First-principles data

At the LDA level, Ag6AlSn3 (Cm) (remark: doubtful) shows a near-Fermi-level density of states (DOS, window half-width ≈ 0.2 eV) of 0.294 states/eV per atom.

At the BEEF-vdW level, In13C2 (R-3m) shows a near-Fermi-level density of states (DOS, window half-width ≈ 0.4 eV) of 0.389 states/eV per atom.

At the TASK level, Ag2MgSiO4 (I-4) (at 2 GPa) shows an electron effective mass of 0.43 mₑ.

At the OFR2 level, Pt2PdNi3 (P2/m) shows a near-Fermi-level density of states (DOS, window half-width ≈ 0.2 eV) of 1.337 states/eV per atom, a near-E_F spin polarization of -58.42 % and a largest on-site spin moment of 0.770 μB.